Simulation summary

| crystal | space group | method | result |
|---|---|---|---|
| Cr2O11Ta2 | R-3m | hybrid DFT (HSE06) | calculated min. direct gap 3.15 eV |
| B4Mn2W | Immm | DFT (r2SCAN) | maximum local magnetic moment 2.16 μ_B; saturation magnetisation μ_0M_s 0.82 T; absolute value of the spin polarization at EF 29 %; magnetic energy difference ΔE = E_other − EFM (lowest-energy other order) 19 meV per magnetic atom |